Computed values

Q: What does SCAN give for a W-on-Ta substitution (site 2 of 2) in Ti-Ta-Nb-Ru compound Ti3Ta2NbRu6 (P4mm, tetragonal) (sublattice concentration 1/4) (remark: doubtful: it includes the strain energy of another functional's geometry)?
A: The energy of substitution is 1.5 eV.